hybrid DFT (HSE06) run on Y3Sc2InN6 (010) (space group Cmmm, orthorhombic), 21.3-Å-thick slab finished: calculated band gap = 1.36 eV